ScAl (Pm-3m), dissolved Au, rich limits set by the pure elements or spontaneous vacancies, ignoring other compounds | PBEsol on r²SCAN geometries (remark: the same calculation in r2SCAN missed its lab check; this route is in doubt) | Q (V_Sc mechanism, equilibrium, Sc-rich, from the most stable site): 4.08 eV | equilibrium E_a for Al-vacancy-assisted diffusion from the ground-state site, Sc-rich: 3.00 eV | equilibrium E_a for Sc-vacancy-assisted diffusion from the ground-state site, Al-rich: 1.50 eV | Q (V_Al mechanism, equilibrium, Al-rich, from the most stable site): 4.16 eV